Relaxed structures from a DFT study of OH on S's site in free-standing monolayer SnS (puckered)

They can include metastable forms and reference structures, such as a clean host or a free molecule. Learned potentials proposed many of the starting structures, and made any amorphous part.

A slab (HOS49Sn50, charge -1), relaxed in r2SCAN+rVV10:
101
Lattice="19.7938 0 0 0 21.7673 0 0 0 19" pbc="T T F"
Sn 19.79 4.418 7.754
Sn 7.91 4.313 7.916
Sn 11.88 4.313 7.917
Sn 3.995 4.386 7.87
Sn 15.793 4.385 7.871
Sn 3.978 8.741 7.87
Sn 7.926 8.722 7.882
Sn 11.868 8.723 7.882
Sn 15.815 8.743 7.872
Sn -0.001 8.762 7.872
Sn 3.96 13.093 7.912
Sn 7.927 13.056 7.872
Sn 11.872 13.058 7.874
Sn 15.839 13.095 7.916
Sn 7.923 17.422 7.939
Sn 11.873 17.421 7.941
Sn 19.791 0.102 8.037
Sn 0.002 13.126 7.951
Sn 3.965 17.4 8.02
Sn 15.832 17.401 8.026
Sn 3.887 21.682 8.024
Sn 7.88 21.749 7.997
Sn 11.911 21.749 7.999
Sn 15.903 21.68 8.028
Sn 0.003 17.477 8.112
S 1.992 2.698 8.182
S 17.796 2.699 8.183
S 5.917 2.597 8.346
S 13.873 2.595 8.347
S 1.985 7.021 8.27
S 5.937 6.991 8.313
S 9.897 6.978 8.3
S 13.855 6.993 8.314
S 17.807 7.021 8.271
S 5.931 11.34 8.302
S 9.898 11.286 8.279
S 13.867 11.343 8.304
S 1.98 11.357 8.328
S 17.817 11.358 8.33
S 5.973 15.646 8.305
S 13.823 15.646 8.308
S 9.898 15.691 8.341
S 9.895 2.591 8.361
S 1.962 15.68 8.438
S 17.836 15.682 8.44
S 5.902 20.005 8.441
S 9.895 20.042 8.403
S 13.889 20.004 8.444
S 1.863 20.081 8.667
S 17.93 20.079 8.67
O -0.001 1.01 9.941
S -0.002 4.849 10.291
S 3.94 4.807 10.403
S 7.912 4.813 10.427
S 11.879 4.813 10.427
S 15.849 4.807 10.403
S 0 9.176 10.403
S 3.963 9.167 10.398
S 7.918 9.163 10.403
S 11.878 9.165 10.403
S 15.831 9.168 10.4
S 3.987 13.498 10.439
S 7.934 13.464 10.386
S 11.862 13.464 10.388
S 15.811 13.5 10.443
S 3.869 0.496 10.497
S 7.89 0.46 10.508
S 11.899 0.46 10.509
S 15.921 0.495 10.5
S 0.002 13.485 10.487
S 4.047 17.677 10.528
S 15.745 17.673 10.533
S 7.928 17.835 10.475
S 11.865 17.834 10.478
Sn 1.703 2.127 10.674
Sn 18.09 2.125 10.675
S 0.004 17.699 10.689
Sn 5.922 6.542 10.837
Sn 13.868 6.542 10.838
Sn 1.978 6.554 10.792
Sn 9.896 6.551 10.829
Sn 17.812 6.554 10.792
Sn 1.986 10.9 10.847
Sn 5.951 10.906 10.834
Sn 9.899 10.922 10.818
Sn 13.846 10.908 10.836
Sn 17.81 10.901 10.849
Sn 5.863 2.197 10.885
Sn 9.895 2.169 10.898
Sn 13.928 2.196 10.886
Sn 9.899 15.168 10.861
Sn 5.925 15.292 10.853
Sn 13.874 15.296 10.857
Sn 9.896 19.572 10.917
Sn 2.005 15.211 10.956
Sn 17.794 15.212 10.958
Sn 5.884 19.483 10.954
Sn 13.909 19.481 10.958
Sn 1.755 19.617 11.184
Sn 18.05 19.619 11.187
H 0.003 20.554 11.246

A slab (HOS49Sn50, charge -1), relaxed in r2SCAN+rVV10:
101
Lattice="19.7938 0 0 0 21.7673 0 0 0 19" pbc="T T F"
Sn 0.002 17.32 7.809
Sn 7.931 13.025 7.938
Sn 11.868 13.024 7.939
Sn 0.001 13.051 7.92
Sn 3.975 13.059 7.93
Sn 15.823 13.058 7.93
Sn 4.017 17.381 7.944
Sn 7.937 17.383 7.937
Sn 11.863 17.385 7.938
Sn 15.782 17.385 7.943
Sn 3.946 0.051 8.024
Sn 15.851 0.053 8.024
Sn 0.002 8.724 8.018
Sn 3.966 8.712 8.018
Sn 7.927 8.711 8.018
Sn 11.87 8.711 8.018
Sn 15.831 8.711 8.017
Sn 7.901 0.034 8.059
Sn 11.894 0.036 8.059
Sn 0.002 4.35 8.111
Sn 3.902 4.353 8.11
Sn 7.9 4.367 8.103
Sn 11.897 4.367 8.103
Sn 15.895 4.353 8.11
S 2.064 19.878 8.129
S 17.735 19.879 8.128
S 2.006 15.639 8.291
S 6.028 15.587 8.312
S 13.774 15.592 8.314
S 17.791 15.64 8.291
Sn 0.004 21.517 8.259
S 9.901 11.238 8.375
S 1.991 11.326 8.379
S 5.936 11.31 8.391
S 13.862 11.309 8.391
S 17.806 11.325 8.379
S 9.9 15.664 8.36
S 5.908 20.08 8.431
S 9.898 20.082 8.428
S 13.889 20.083 8.43
S 5.899 2.636 8.519
S 9.898 2.64 8.511
S 13.898 2.636 8.52
S 1.975 7.002 8.493
S 5.935 6.972 8.47
S 9.899 6.964 8.476
S 13.862 6.971 8.47
S 17.823 7.001 8.493
S 1.931 2.636 8.624
S 17.866 2.636 8.624
S 0.002 17.773 10.325
S 0.001 13.524 10.425
S 3.963 13.542 10.446
S 7.944 13.455 10.448
S 11.857 13.458 10.45
S 15.834 13.541 10.446
S 0.002 9.221 10.533
S 3.958 9.202 10.532
S 7.909 9.179 10.535
S 11.889 9.178 10.534
S 15.84 9.2 10.532
S 4.043 17.668 10.46
S 15.761 17.681 10.459
S 7.922 17.841 10.461
S 11.877 17.843 10.461
S 3.825 0.436 10.57
S 7.9 0.443 10.592
S 11.896 0.444 10.592
S 15.972 0.435 10.57
S 7.91 4.816 10.624
S 11.887 4.816 10.624
S 0.002 4.873 10.646
S 3.963 4.883 10.621
S 15.835 4.884 10.621
Sn 1.669 19.803 10.637
Sn 18.113 19.787 10.638
H 0.001 0.497 10.76
Sn 1.987 15.295 10.839
Sn 17.811 15.294 10.839
Sn 5.955 10.941 10.93
Sn 13.842 10.938 10.931
Sn 1.986 10.967 10.917
Sn 9.898 10.952 10.918
Sn 17.812 10.966 10.917
Sn 9.898 15.167 10.893
Sn 5.911 15.326 10.862
Sn 13.885 15.322 10.863
Sn 5.861 19.48 10.932
Sn 13.934 19.485 10.932
Sn 9.899 19.557 10.934
Sn 5.86 2.106 11.024
Sn 13.937 2.106 11.024
Sn 9.897 2.164 11.026
Sn 9.899 6.55 11.008
Sn 1.998 6.631 11.025
Sn 5.959 6.6 11.004
Sn 13.838 6.601 11.004
Sn 17.8 6.631 11.025
O 0.001 1.383 11.191
Sn 1.957 2.383 11.181
Sn 17.84 2.384 11.181

A slab (HOS49Sn50, charge -1), relaxed in r2SCAN+rVV10:
101
Lattice="19.7938 0 0 0 21.7673 0 0 0 19" pbc="T T F"
Sn -0.001 4.396 7.78
Sn 3.981 4.376 7.915
Sn 15.809 4.378 7.912
Sn 0 8.74 7.887
Sn 3.985 8.726 7.896
Sn 7.951 8.716 7.903
Sn 11.84 8.717 7.901
Sn 15.807 8.728 7.894
Sn 0.001 13.102 7.923
Sn 3.97 13.085 7.917
Sn 7.924 13.062 7.912
Sn 11.868 13.063 7.911
Sn 15.824 13.085 7.915
Sn 7.893 0.001 8.035
Sn 11.9 0.001 8.035
Sn 7.899 4.301 7.984
Sn 11.894 4.301 7.984
Sn 0 17.439 8.017
Sn 3.974 17.398 7.99
Sn 7.925 17.422 7.986
Sn 11.869 17.42 7.985
Sn 15.818 17.396 7.987
Sn 3.907 21.704 8.021
Sn 15.888 21.701 8.022
S 1.971 2.695 8.274
S 17.819 2.699 8.274
S 1.982 7.002 8.31
S 5.963 6.999 8.335
S 13.828 7.004 8.335
S 17.81 7.004 8.308
S 5.937 11.326 8.329
S 9.894 11.308 8.332
S 13.856 11.329 8.326
S 1.986 11.35 8.325
S 17.809 11.351 8.324
S 5.899 2.589 8.409
S 9.897 2.583 8.423
S 13.894 2.588 8.408
S 9.897 6.949 8.351
S 5.986 15.642 8.355
S 13.804 15.636 8.352
S 1.983 15.664 8.386
S 9.896 15.685 8.391
S 17.812 15.664 8.384
S 5.918 20.02 8.446
S 13.876 20.019 8.446
S 9.897 20.051 8.441
S 2.003 19.93 8.504
S 17.787 19.922 8.503
Sn -0.002 21.757 8.58
S 19.791 4.832 10.329
S 3.967 4.849 10.438
S 15.822 4.854 10.435
S 0 9.181 10.41
S 3.954 9.158 10.421
S 7.924 9.163 10.426
S 11.868 9.168 10.425
S 15.839 9.161 10.42
S 3.974 13.492 10.445
S 7.929 13.46 10.437
S 11.862 13.457 10.435
S 15.82 13.493 10.443
S 3.79 0.467 10.513
S 16.008 0.468 10.513
S 7.909 4.799 10.492
S 11.885 4.798 10.492
S 0 13.49 10.453
S 4.033 17.691 10.512
S 15.756 17.683 10.509
S 11.872 17.849 10.519
S 7.922 17.851 10.52
S 7.877 0.452 10.554
S 11.918 0.451 10.554
S 0 17.734 10.566
O 19.785 20.924 10.673
Sn 1.716 2.317 10.782
Sn 18.083 2.325 10.781
Sn 1.994 6.567 10.834
Sn 17.797 6.57 10.831
Sn 1.982 10.909 10.848
Sn 17.812 10.91 10.848
Sn 5.792 2.144 10.938
Sn 14.002 2.143 10.937
Sn 9.897 6.527 10.882
Sn 5.949 6.568 10.867
Sn 13.842 6.57 10.867
Sn 5.949 10.893 10.857
Sn 9.896 10.913 10.866
Sn 13.844 10.896 10.855
Sn 1.988 15.229 10.911
Sn 9.898 15.169 10.906
Sn 17.805 15.229 10.91
Sn 5.928 15.25 10.89
Sn 13.867 15.253 10.888
Sn 9.897 2.156 10.955
Sn 1.93 19.544 11.036
Sn 5.891 19.517 10.956
Sn 13.903 19.512 10.956
Sn 17.865 19.545 11.037
Sn 9.897 19.591 10.956
H 19.789 21.726 11.22

A slab (HOS49Sn50, charge -1), relaxed in HSE06:
101
Lattice="19.8228 0 0 0 22.1929 0 0 0 19" pbc="T T F"
Sn -0.002 4.484 7.749
Sn 4.005 4.444 7.87
Sn 7.925 4.364 7.923
Sn 11.895 4.364 7.923
Sn 15.814 4.444 7.871
Sn -0.001 8.906 7.868
Sn 3.986 8.886 7.868
Sn 7.938 8.865 7.88
Sn 11.885 8.865 7.881
Sn 15.836 8.886 7.87
Sn 3.966 13.324 7.918
Sn 7.939 13.278 7.874
Sn 11.886 13.278 7.874
Sn 15.859 13.325 7.92
Sn 19.82 0.088 8.05
Sn 0.001 13.354 7.958
Sn 3.983 17.706 8.044
Sn 7.939 17.724 7.952
Sn 11.885 17.723 7.952
Sn 15.841 17.708 8.045
Sn 3.891 22.078 8.048
Sn 7.887 22.14 8.024
Sn 11.933 22.14 8.025
Sn 15.928 22.077 8.048
S 1.994 2.764 8.142
S 17.825 2.765 8.142
Sn 0 17.784 8.13
S 1.988 7.163 8.218
S 17.833 7.163 8.219
S 9.913 11.499 8.226
S 9.91 2.637 8.328
S 5.929 2.653 8.312
S 13.891 2.652 8.313
S 5.948 7.131 8.262
S 9.912 7.121 8.255
S 13.875 7.131 8.264
S 1.984 11.583 8.28
S 5.935 11.564 8.254
S 13.89 11.565 8.254
S 17.841 11.584 8.281
S 5.99 15.945 8.266
S 13.834 15.945 8.265
S 9.912 15.987 8.298
S 1.962 15.99 8.401
S 17.862 15.99 8.401
S 5.903 20.393 8.426
S 9.91 20.435 8.378
S 13.917 20.392 8.427
S 1.859 20.481 8.645
S 17.96 20.48 8.647
O 19.82 1.036 9.93
S -0.001 4.952 10.278
S 3.949 4.915 10.391
S 7.925 4.914 10.421
S 11.896 4.914 10.422
S 15.872 4.914 10.393
S 3.968 9.344 10.387
S 7.927 9.344 10.393
S 11.897 9.344 10.393
S 15.856 9.345 10.388
S 0 9.357 10.39
S 7.949 13.71 10.381
S 11.877 13.71 10.381
S 3.993 13.763 10.439
S 15.835 13.766 10.44
S 3.862 0.53 10.502
S 7.899 0.475 10.522
S 11.921 0.475 10.522
S 15.957 0.53 10.503
S 0.002 13.743 10.485
S 4.075 17.989 10.543
S 15.745 17.986 10.544
S 7.948 18.169 10.481
S 11.874 18.169 10.481
Sn 1.705 2.172 10.628
Sn 18.114 2.172 10.628
Sn 1.981 6.663 10.73
Sn 17.84 6.662 10.731
S -0.001 18.054 10.701
Sn 5.871 2.218 10.844
Sn 13.949 2.218 10.845
Sn 5.935 6.649 10.778
Sn 13.886 6.649 10.78
Sn 9.91 6.653 10.775
Sn 1.988 11.084 10.789
Sn 5.957 11.087 10.775
Sn 9.912 11.107 10.756
Sn 13.866 11.089 10.775
Sn 17.836 11.084 10.789
Sn 9.914 15.418 10.808
Sn 5.945 15.55 10.805
Sn 13.886 15.557 10.805
Sn 9.91 2.182 10.859
Sn 2.01 15.476 10.907
Sn 17.819 15.477 10.907
Sn 5.897 19.804 10.926
Sn 13.925 19.804 10.927
Sn 9.911 19.915 10.88
Sn 1.745 19.972 11.152
Sn 18.077 19.974 11.154
H 0.001 20.92 11.251

A slab (HOS49Sn50, charge -2, net moment 1 μB), relaxed in r2SCAN+rVV10:
101
Lattice="19.7938 0 0 0 21.7673 0 0 0 19" pbc="T T F"
Sn 19.755 4.447 7.586
Sn 11.826 8.729 7.628
Sn 15.791 8.783 7.634
Sn 7.908 13.082 7.64
Sn 11.853 13.066 7.62
Sn 11.876 4.305 7.736
Sn 15.806 4.392 7.684
Sn 3.961 8.723 7.679
Sn 7.888 8.708 7.655
Sn 0 8.768 7.675
Sn 3.949 13.141 7.723
Sn 15.836 13.114 7.702
Sn 7.84 4.241 7.779
Sn 3.935 4.323 7.769
Sn 0.004 13.168 7.765
Sn 7.941 17.423 7.753
Sn 11.899 17.422 7.752
Sn 3.95 17.436 7.873
Sn 15.854 17.396 7.867
Sn 7.918 21.731 7.852
Sn 11.971 21.757 7.866
S 1.889 2.709 7.988
S 9.884 11.301 8.017
Sn 19.788 17.557 8.025
Sn 3.895 21.592 8.047
Sn 16.009 21.704 7.978
Sn 0.139 21.753 8.044
S 17.809 2.713 8.089
S 1.976 7.011 8.103
S 5.919 6.984 8.119
S 9.858 6.97 8.062
S 13.834 7.024 8.062
S 17.785 7.073 8.07
S 13.854 11.349 8.053
S 1.98 11.394 8.13
S 5.91 11.375 8.076
S 17.828 11.384 8.112
S 13.842 15.641 8.108
S 5.993 15.658 8.127
S 9.938 15.678 8.113
S 9.889 2.578 8.201
S 13.879 2.615 8.196
S 9.95 20.044 8.24
S 5.864 2.514 8.257
S 1.948 15.725 8.289
S 17.827 15.668 8.28
S 5.97 19.945 8.273
S 13.946 20.026 8.321
S 1.944 19.847 8.645
S 17.946 20.072 8.704
S 19.745 4.912 10.127
S 11.847 9.178 10.138
S 11.86 13.443 10.133
S 11.859 4.861 10.225
S 15.823 4.883 10.196
S 3.961 9.191 10.194
S 7.903 9.194 10.162
S 15.807 9.209 10.156
S 19.79 9.205 10.196
S 3.99 13.527 10.249
S 7.952 13.452 10.151
S 15.794 13.465 10.23
Sn 1.32 1.762 10.326
S 3.921 4.806 10.278
S 7.891 4.813 10.261
S 0.003 13.492 10.305
S 7.987 17.796 10.277
S 11.891 17.804 10.29
S 7.947 0.415 10.367
S 11.928 0.482 10.37
S 15.927 0.572 10.444
S 4.122 17.629 10.387
S 15.724 17.609 10.376
S 4.036 0.215 10.53
Sn 17.989 2.338 10.61
Sn 5.889 6.532 10.649
Sn 1.964 6.551 10.632
Sn 9.858 6.58 10.597
Sn 13.84 6.615 10.594
Sn 17.799 6.625 10.597
Sn 1.986 10.922 10.643
Sn 5.944 10.936 10.605
Sn 13.809 10.935 10.585
Sn 17.793 10.925 10.627
Sn 9.876 10.955 10.56
Sn 9.897 15.161 10.631
S 19.744 17.65 10.608
Sn 9.911 2.168 10.735
Sn 13.931 2.248 10.745
Sn 5.933 15.325 10.673
Sn 13.863 15.256 10.656
Sn 9.911 19.53 10.745
H 19.768 21.429 10.728
Sn 5.851 2.055 10.794
Sn 1.995 15.226 10.793
Sn 17.784 15.205 10.787
Sn 13.915 19.444 10.808
Sn 5.9 19.525 10.809
Sn 1.823 19.499 11.202
Sn 17.943 19.544 11.221
O 19.788 20.724 11.414

A slab (HOS49Sn50, charge -2, net moment 1 μB), relaxed in HSE06:
101
Lattice="19.8228 0 0 0 22.1929 0 0 0 19" pbc="T T F"
Sn 19.796 4.503 7.578
Sn 7.899 8.848 7.639
Sn 11.846 8.871 7.613
Sn 15.823 8.924 7.618
Sn 7.927 13.3 7.631
Sn 11.876 13.278 7.607
Sn 11.882 4.354 7.725
Sn 15.818 4.459 7.664
Sn 0.011 8.908 7.658
Sn 3.972 8.86 7.664
Sn 15.866 13.343 7.696
Sn 3.962 13.371 7.719
Sn 11.92 17.71 7.749
Sn 7.848 4.277 7.78
Sn 3.947 4.353 7.775
Sn 0.012 13.395 7.761
Sn 7.965 17.721 7.755
S 9.902 11.509 7.949
Sn 15.872 17.688 7.872
Sn 3.975 17.751 7.889
Sn 7.938 22.109 7.869
Sn 12.005 22.137 7.878
S 1.886 2.753 7.977
S 17.829 2.782 8.014
S 1.983 7.148 8.042
S 9.875 7.116 8.004
S 13.859 7.164 7.995
S 17.821 7.21 7.999
S 5.916 11.597 8.015
S 13.888 11.567 7.987
S 17.862 11.61 8.049
Sn -0.001 17.868 8.044
Sn 16.04 22.097 7.982
Sn 0.163 22.163 8.039
S 13.894 2.675 8.141
S 5.928 7.117 8.058
S 1.991 11.62 8.07
S 13.862 15.926 8.051
S 6.015 15.959 8.072
S 9.958 15.966 8.06
Sn 3.911 21.98 8.077
S 5.88 2.553 8.24
S 9.903 2.618 8.16
S 1.955 16.043 8.239
S 17.862 15.973 8.229
S 5.986 20.321 8.241
S 9.98 20.426 8.202
S 13.983 20.406 8.296
S 1.958 20.23 8.61
S 17.988 20.481 8.674
S 19.775 5.008 10.106
S 7.913 9.371 10.137
S 11.875 9.355 10.114
S 15.841 9.384 10.131
S 7.973 13.69 10.134
S 11.88 13.675 10.113
S 7.909 4.916 10.245
S 11.878 4.963 10.201
S 15.85 4.984 10.167
S 0.002 9.384 10.171
S 3.968 9.366 10.17
S 15.825 13.725 10.219
S 4 13.795 10.238
Sn 1.33 1.771 10.302
S 3.934 4.919 10.262
S 0.012 13.751 10.291
S 8.02 18.125 10.273
S 11.912 18.125 10.28
S 7.978 0.406 10.374
S 11.958 0.495 10.368
S 15.96 0.615 10.424
S 4.159 17.94 10.396
S 15.733 17.907 10.374
S 4.066 0.208 10.546
Sn 18.01 2.378 10.523
Sn 9.875 6.68 10.529
Sn 13.862 6.717 10.517
Sn 17.83 6.729 10.518
Sn 5.955 11.114 10.533
Sn 9.896 11.135 10.483
Sn 13.838 11.112 10.509
Sn 5.908 6.641 10.582
Sn 1.968 6.658 10.563
Sn 1.993 11.105 10.571
Sn 17.827 11.108 10.553
Sn 9.922 15.396 10.566
Sn 13.882 15.51 10.589
Sn 5.956 15.586 10.606
S 19.779 18.002 10.618
Sn 9.934 2.17 10.687
Sn 13.953 2.277 10.683
Sn 2.005 15.495 10.729
Sn 17.814 15.466 10.723
Sn 9.943 19.863 10.694
Sn 5.873 2.036 10.77
Sn 5.936 19.837 10.765
Sn 13.943 19.751 10.767
H 19.807 21.812 10.789
Sn 1.835 19.858 11.156
Sn 17.983 19.904 11.174
O 0.001 21.069 11.422

A slab (HOS49Sn50, charge +1), relaxed in HSE06:
101
Lattice="19.8228 0 0 0 22.1929 0 0 0 19" pbc="T T F"
Sn 19.815 4.494 7.936
Sn 19.756 0.022 7.996
Sn 4.017 4.436 7.995
Sn 7.985 4.428 8.037
Sn 11.899 4.389 8.027
Sn 15.825 4.434 7.996
Sn 3.979 8.864 8.047
Sn 15.832 8.869 8.025
Sn 19.814 8.879 8.022
Sn 15.846 22.129 8.014
Sn 3.945 0.065 8.14
Sn 7.93 8.82 8.09
Sn 11.911 8.856 8.063
Sn 0.002 13.266 8.068
Sn 3.979 13.277 8.101
Sn 7.923 13.279 8.121
Sn 11.854 13.278 8.121
Sn 15.843 13.282 8.078
Sn 0.014 17.656 8.071
Sn 3.937 17.733 8.145
Sn 11.878 17.737 8.125
Sn 15.85 17.69 8.087
Sn 7.919 22.147 8.084
Sn 11.885 22.137 8.061
Sn 7.902 17.77 8.155
S 1.958 2.712 8.323
S 17.857 2.72 8.307
S 5.995 2.715 8.436
S 13.883 2.66 8.398
S 5.913 7.045 8.444
S 1.999 7.132 8.392
S 9.932 7.122 8.449
S 13.881 7.104 8.442
S 17.819 7.143 8.387
S 17.836 11.537 8.449
S 17.86 20.407 8.421
S 9.924 2.658 8.454
S 1.993 11.534 8.455
S 5.966 11.535 8.496
S 9.872 11.511 8.501
S 13.844 11.565 8.476
S 2 15.94 8.501
S 5.904 16.034 8.546
S 9.88 16.033 8.537
S 13.868 15.978 8.513
S 17.842 15.959 8.472
S 9.903 20.405 8.491
S 13.885 20.41 8.464
S 5.887 20.471 8.53
S 1.905 20.589 8.599
O 19.528 0.721 10.058
S 15.908 0.493 10.519
S 15.89 4.852 10.533
S 19.805 4.96 10.469
S 11.928 0.446 10.58
S 7.955 0.454 10.602
S 3.982 0.672 10.641
S 3.865 4.779 10.566
S 7.971 4.935 10.572
S 11.923 4.872 10.554
S 7.891 9.229 10.631
S 0.002 9.298 10.556
S 3.964 9.313 10.579
S 11.898 9.314 10.598
S 15.848 9.327 10.558
S 3.969 13.719 10.635
S 15.853 13.735 10.608
S 19.818 13.723 10.601
S 7.915 13.777 10.648
S 11.859 13.753 10.648
S -0.001 18.132 10.597
S 11.91 18.237 10.648
S 15.887 18.214 10.623
H 19.809 0.099 10.737
S 3.899 18.26 10.683
S 7.89 18.265 10.681
Sn 17.951 2.165 10.788
Sn 2.186 2.604 10.849
Sn 13.913 2.212 10.93
Sn 1.938 6.685 10.911
Sn 17.813 6.663 10.911
Sn 17.841 19.877 10.931
Sn 9.959 2.178 10.98
Sn 6.056 2.272 10.98
Sn 6.017 6.648 10.953
Sn 9.981 6.64 10.976
Sn 13.906 6.59 10.96
Sn 1.977 11.045 10.978
Sn 5.937 11.032 11.013
Sn 9.898 11 11.016
Sn 17.834 11.044 10.971
Sn 13.878 11.058 10.998
Sn 1.974 15.443 11.023
Sn 13.862 15.462 11.028
Sn 17.842 15.457 11.002
Sn 5.933 20.012 11.05
Sn 9.913 19.976 11.028
Sn 13.876 19.978 10.998
Sn 5.928 15.474 11.058
Sn 9.893 15.51 11.051
Sn 1.927 19.872 11.064

A slab (HOS49Sn50, net moment 1 μB), relaxed in HSE06:
101
Lattice="19.8228 0 0 0 22.1929 0 0 0 19" pbc="T T F"
Sn -0.001 4.507 7.752
Sn 19.821 0.197 7.868
Sn 4.015 4.453 7.884
Sn 15.806 4.454 7.883
Sn -0.001 8.888 7.908
Sn 4.002 8.875 7.936
Sn 15.819 8.875 7.936
Sn -0.001 17.639 7.911
Sn 3.943 22.138 7.919
Sn 15.879 22.137 7.92
Sn 7.929 4.37 7.966
Sn 11.892 4.37 7.966
Sn 7.951 8.843 7.986
Sn 11.871 8.843 7.986
Sn -0.001 13.276 7.951
Sn 3.99 13.283 7.961
Sn 7.938 13.319 8.008
Sn 11.884 13.32 8.008
Sn 15.832 13.284 7.962
Sn 3.946 17.742 8.008
Sn 15.877 17.744 8.01
Sn 7.926 17.768 8.012
Sn 11.897 17.769 8.012
Sn 7.914 22.151 7.986
Sn 11.909 22.151 7.987
S 1.996 2.765 8.116
S 17.825 2.766 8.115
S 5.927 2.641 8.311
S 9.911 2.633 8.348
S 13.894 2.642 8.311
S 5.969 7.119 8.344
S 13.852 7.12 8.344
S 2.001 7.152 8.263
S 17.82 7.152 8.263
S 1.999 11.547 8.324
S 17.822 11.547 8.324
S 1.989 15.94 8.334
S 17.833 15.94 8.336
S 1.858 20.523 8.34
S 17.964 20.524 8.346
S 9.91 7.079 8.361
S 5.978 11.554 8.365
S 9.911 11.585 8.389
S 13.844 11.554 8.365
S 5.927 16.028 8.372
S 9.911 16.031 8.398
S 13.896 16.029 8.373
S 5.916 20.409 8.356
S 9.911 20.425 8.385
S 13.906 20.409 8.357
O 0 0.968 9.829
S -0.001 4.916 10.291
S 3.835 0.452 10.413
S 15.985 0.454 10.413
S 3.945 4.875 10.417
S 15.876 4.876 10.416
S -0.001 9.329 10.434
S 0 18.074 10.448
S 7.888 0.456 10.497
S 11.933 0.456 10.498
S 7.913 4.849 10.486
S 11.907 4.85 10.486
S 3.973 9.322 10.463
S 7.943 9.322 10.508
S 11.878 9.322 10.508
S 15.849 9.322 10.463
S 0 13.73 10.475
S 3.976 13.752 10.483
S 7.92 13.812 10.527
S 11.902 13.812 10.527
S 15.846 13.752 10.484
S 3.894 18.227 10.529
S 7.9 18.245 10.533
S 11.922 18.245 10.534
S 15.93 18.229 10.531
Sn 1.691 2.102 10.582
Sn 18.13 2.102 10.581
Sn 5.846 2.177 10.833
Sn 13.975 2.178 10.832
Sn 1.976 6.625 10.774
Sn 17.846 6.625 10.774
Sn 1.985 11.056 10.844
Sn 17.836 11.056 10.844
Sn 1.774 19.962 10.788
Sn 18.049 19.965 10.797
Sn 9.911 2.165 10.874
Sn 5.927 6.593 10.857
Sn 9.91 6.578 10.874
Sn 13.894 6.593 10.857
Sn 5.952 11.054 10.881
Sn 9.911 11.062 10.903
Sn 13.869 11.054 10.881
Sn 1.984 15.468 10.863
Sn 5.924 15.532 10.89
Sn 9.911 15.542 10.913
Sn 13.898 15.533 10.892
Sn 17.838 15.468 10.864
Sn 5.88 19.967 10.886
Sn 9.911 19.967 10.908
Sn 13.943 19.966 10.887
H 0.012 20.841 11.248

A slab (HOS49Sn50, net moment 1 μB), relaxed in HSE06:
101
Lattice="19.8228 0 0 0 22.1929 0 0 0 19" pbc="T T F"
Sn 3.97 13.29 7.939
Sn 3.984 17.718 7.899
Sn 7.95 17.738 7.939
Sn 19.812 17.712 7.925
Sn 0.135 22.165 7.864
Sn 4.029 22.151 7.863
Sn 7.971 0.008 7.954
Sn 11.927 0.009 8.016
Sn 7.933 4.432 7.982
Sn 11.915 4.433 8.032
Sn 19.724 4.411 8.047
Sn 3.949 4.462 7.977
Sn 3.941 8.837 7.981
Sn 7.917 8.842 7.989
Sn 11.868 8.873 7.98
Sn 15.838 8.882 7.99
Sn 19.81 8.86 7.985
Sn -0.001 13.292 7.953
Sn 7.925 13.314 7.958
Sn 11.888 13.311 7.973
Sn 15.849 13.303 7.975
Sn 11.911 17.781 7.984
Sn 15.882 17.78 8.002
Sn 15.896 0.073 8.071
Sn 15.875 4.411 8.067
S 2.044 20.372 8.187
S 1.948 2.723 8.275
S 5.934 2.702 8.322
S 1.984 11.566 8.345
S 5.952 11.567 8.341
S 1.982 16.005 8.304
S 5.968 15.996 8.326
S 9.937 16.02 8.344
S 17.825 15.991 8.347
S 5.986 20.441 8.293
S 9.92 2.699 8.382
S 1.958 7.107 8.381
S 5.929 7.107 8.38
S 9.899 7.113 8.382
S 13.852 7.155 8.375
S 17.821 7.158 8.398
S 9.91 11.586 8.357
S 13.862 11.57 8.368
S 17.834 11.57 8.358
S 13.914 16.06 8.373
S 9.935 20.458 8.356
S 13.911 20.471 8.401
S 17.933 20.572 8.426
S 13.892 2.69 8.459
S 17.807 2.646 8.599
O 0.542 0.356 9.955
S 3.955 0.439 10.381
H 19.538 0.519 10.446
S 0.016 18.204 10.439
S 3.967 18.235 10.419
S 7.913 0.474 10.475
S 11.879 0.466 10.541
S 3.927 4.866 10.512
S 7.905 4.889 10.508
S 11.885 4.927 10.545
S 0.002 9.368 10.501
S 3.961 9.354 10.492
S 7.918 9.356 10.501
S 11.867 9.364 10.5
S 15.844 9.375 10.511
S 0.011 13.793 10.471
S 3.968 13.798 10.455
S 7.933 13.804 10.478
S 11.904 13.82 10.492
S 15.856 13.787 10.496
S 7.929 18.232 10.457
S 11.898 18.239 10.504
S 15.919 18.28 10.534
S 15.799 0.417 10.615
S 19.788 4.926 10.556
S 15.829 4.993 10.562
Sn 1.853 2.009 10.719
Sn 2.004 19.969 10.734
Sn 5.912 2.205 10.833
Sn 1.993 15.534 10.834
Sn 5.951 15.53 10.849
Sn 5.955 19.969 10.821
Sn 9.894 2.205 10.899
Sn 1.955 6.626 10.907
Sn 5.909 6.605 10.899
Sn 9.889 6.638 10.904
Sn 13.848 6.711 10.907
Sn 17.829 6.697 10.927
Sn 1.987 11.097 10.871
Sn 5.936 11.092 10.865
Sn 9.891 11.096 10.879
Sn 13.854 11.099 10.89
Sn 17.839 11.1 10.882
Sn 9.912 15.549 10.866
Sn 13.885 15.533 10.887
Sn 17.851 15.516 10.867
Sn 9.913 19.97 10.876
Sn 13.881 19.997 10.916
Sn 17.892 19.952 10.907
Sn 13.877 2.194 10.981
Sn 17.657 2.227 11.137
